With r2SCAN, we obtain for HgMn₃S₃Te [Pmm2] (at the lattice parameters of Mg₃HgS₃Te) an average nearest-neighbor distance of 2.515 Å and an average Mn-site bond length (4 nearest neighbors) of 2.515 Å. With r2SCAN, we obtain for ZrBi₂SrO₆ [R-3] (at the lattice parameters of CaBi₂ZrO₆) an average nearest-neighbor distance of 2.174 Å and an average Sr-site bond length (6 nearest neighbors) of 2.428 Å. With r²SCAN+rVV10, we obtain for ordered W₀.₅Mo₀.₅Se₂ [R3m] (at the lattice parameters of WMoS₄) an average nearest-neighbor distance of 2.493 Å and an average Se-site bond length (3 nearest neighbors) of 2.493 Å. Calculations on pyrite-type platinum pernitride (uniaxially strained by +1.5% along [001], zero transverse strain) with r2SCAN yield an average nearest-neighbor distance of 1.640 Å, a minimum distance from N to its nearest neighbors of 1.418 Å and a distance from nitrogen to the furthest atom in its first coordination sphere of 1.418 Å. Calculations on Al₃Ni₂IrY₃ [P-62m] (at the lattice parameters of Y₃IrPd₂Al₃) with r2SCAN yield an average nearest-neighbor distance of 2.769 Å and an average Ni-site bond length (9 nearest neighbors) of 2.890 Å. With PBEsol, we obtain for PbSrSSe [R3m] (at the lattice parameters of BaPbSSe) an average nearest-neighbor distance of 3.076 Å and an average Sr-site bond length (6 nearest neighbors) of 3.113 Å. With r²SCAN+rVV10, we obtain for SnB₂O₃H₂ [P31m] (at the lattice parameters of SnB₂O₃F₂) an average nearest-neighbor distance of 1.449 Å and an average distance from the H site to the atoms in its nearest-neighbour shell of 1.232 Å. With PBEsol, we obtain for Mn₂LaGe₂N [Cmmm] ((001) in-plane biaxial strain of +2%, no out-of-plane cell relaxation) an average nearest-neighbor distance of 2.317 Å, a minimum distance from La to its nearest neighbors of 2.758 Å and a distance from lanthanum to the furthest atom in its first coordination sphere of 3.429 Å. With r2SCAN, we obtain for TaRb₂SBr₅ [I4mm] (at the lattice parameters of Cs₂TaSBr₅) an average nearest-neighbor distance of 2.782 Å and an average Rb-site bond length (12 nearest neighbors) of 3.833 Å. With r2SCAN, we obtain for BaCd2Sb [P4mm] (on the lattice of BaIn2Sb) an average nearest-neighbor distance of 3.176 Å and an average Cd-site bond length (6 nearest neighbors) of 3.189 Å. With r2SCAN, we obtain for CaF2-type cobalt disilicide ((110) in-plane biaxial strain of +3%, no out-of-plane cell relaxation) an average nearest-neighbor distance of 2.339 Å, a minimum distance from Si to its nearest neighbors of 2.339 Å and a distance from silicon to the furthest atom in its first coordination sphere of 2.356 Å. With r2SCAN, we obtain for chalcopyrite ZnGeSb2 [I-42d] (+3% biaxial strain in the (001) plane, other dimensions held) an average nearest-neighbor distance of 2.694 Å, a minimum distance from Ge to its nearest neighbors of 2.704 Å and a distance from germanium to the furthest atom in its first coordination sphere of 2.704 Å.